Simulation summary

Within DFT (r2SCAN), rhombohedral NaPb$_6$S$_7$ (space group R$\bar{3}$) is found to have a volume per atom of 26 Å^3/atom.